At the PET-OMat-S+D3(BJ) (machine-learned potential) level, the barium calcium selenide BaCaSe6 in Amm2, no. 38 (remark: doubtful: the cell and its end members may not have kept one structure) shows an E_mix (ref. BaSe3 and CaSe3, both Cmcm) of 35.93 meV per atom.